DFT results

La2Bi [I4/mmm] (element: F) was studied in DFT-r2SCAN, where its mean binding energy of F in the voids equals 5.46 eV per atom, its swelling on filling with F equals 5.1 %, its F atoms taken up per formula unit equals 1, its energy above rivals once filled with F equals 125 meV per atom and its mean binding energy of the F that fills it equals 5.46 eV.